| Crystal | Space group | Case | Method | Remark | Result | expt. |
|---|---|---|---|---|---|---|
| TiSi | Cmcm | - | OFR2 | - | D(E) averaged from about 0.2 eV below to about 0.2 eV above E_F 0.378 states/eV per atom; average band velocity magnitude at E_F 3.273 10⁵ m/s | - |
| CaYSi₂ | Amm2 | - | BEEF-vdW | - | D(E) averaged from about 0.2 eV below to about 0.2 eV above E_F 0.568 states/eV per atom; average band velocity magnitude at E_F 3.376 10⁵ m/s | - |
| PdGe | P2₁3 | - | vdW-DF3-opt2 | - | D(E) averaged from about 0.2 eV below to about 0.2 eV above E_F 0.285 states/eV per atom | - |
| Nb₂CuCS₂ | P3m1 | -1.5% isotropic strain within the (112̄0) plane | DFT-r2SCAN | - | D(E) averaged from about 0.2 eV below to about 0.2 eV above E_F 0.240 states/eV per atom; strain energy per atom 6.867 meV per atom; direction-averaged in-plane stress σ_ip (positive for tension) -5.011 GPa | - |
| Ta₂W₄Mo | R3̄m | uniaxial strain ∥ [0001]: +1.6% | DFT-r2SCAN | - | D(E) averaged from about 0.2 eV below to about 0.2 eV above E_F 0.345 states/eV per atom; strain energy per atom 2.977 meV per atom; uniaxial stress (+ tensile, − compressive) 3.660 GPa | - |
| Sb₄AlP₄As | I4̄m2 | at the lattice parameters of In₄AlP₄As | DFT-PBEsol | doubtful | D(E) averaged from about 0.2 eV below to about 0.2 eV above E_F 0.425 states/eV per atom | - |
| NiAs-type NbS | P63/mmc | +3% biaxial strain in the (10-10) plane | DFT-HSE06 | - | D(E) averaged from about 0.2 eV below to about 0.2 eV above E_F 0.577 states/eV per atom; average band velocity magnitude at E_F 6.326 10⁵ m/s; strain energy per atom 28.53 meV per atom; direction-averaged in-plane stress σ_ip (positive for tension) 9.623 GPa | - |
| BaOsAsO₆ | P312 | - | DFT-PBEsol | not the ground state; doubtful: two programs disagree under PBEsol | D(E) averaged from about 0.2 eV below to about 0.2 eV above E_F 0.617 states/eV per atom; maximum site-projected spin moment 0.725 μ_B | - |
| Ag4Mg2InGa | P4/mmm | - | DFT-HSE06 | - | D(E) averaged from about 0.2 eV below to about 0.2 eV above E_F 0.193 states/eV per atom | - |
| ZrTaSnS₆ | P3m1 | - | HSE06+D3(BJ) | - | D(E) averaged from about 0.2 eV below to about 0.2 eV above E_F 0.223 states/eV per atom; arithmetic mean of the Voigt and Reuss shear moduli 32.88 GPa; isotropic Young's modulus in the Voigt–Reuss–Hill (VRH) scheme 80.55 GPa; elastic tensor component C11 156.0 GPa; elastic tensor component C12 39.38 GPa; elastic tensor component C13 13.80 GPa | - |
| Cu2PSe4 | I-42m | - | PBEsol+D3(BJ) | - | D(E) averaged from about 0.2 eV below to about 0.2 eV above E_F 0.830 states/eV per atom | - |
| LaRuGeN | P4/nmm | - | DFT-HSE06 | - | D(E) averaged from about 0.2 eV below to about 0.2 eV above E_F 0.200 states/eV per atom; arithmetic mean of the Voigt and Reuss shear moduli 56.24 GPa; isotropic Young's modulus in the Voigt–Reuss–Hill (VRH) scheme 149.3 GPa; elastic tensor component C11 185.9 GPa; elastic tensor component C12 89.38 GPa; elastic tensor component C13 133.5 GPa | - |
| SnTe₂ | R3̄m | at the lattice parameters of ZrTe₂ | HSE06+D3(BJ) | - | D(E) averaged from about 0.2 eV below to about 0.2 eV above E_F 0.376 states/eV per atom | - |
| WV₃C₄ | P6̄m2 | at the lattice parameters of WMo₃C₄ | DFT-HSE06 | - | D(E) averaged from about 0.2 eV below to about 0.2 eV above E_F 0.541 states/eV per atom | - |
| Pd | Fm-3m | - | AM05 | - | D(E) averaged from about 0.2 eV below to about 0.2 eV above E_F 2.222 states/eV per atom; average band velocity magnitude at E_F 2.984 10⁵ m/s; direction-averaged ω_p 7.476 eV; (ρλ)_avg over directions 4.021 10⁻¹⁶ Ω m² | plasma energy 5.67 eV (from infrared Drude fit, optical) |
| ZnSbTe | Pmn21 | - | AM05 | - | D(E) averaged from about 0.2 eV below to about 0.2 eV above E_F 0.387 states/eV per atom | - |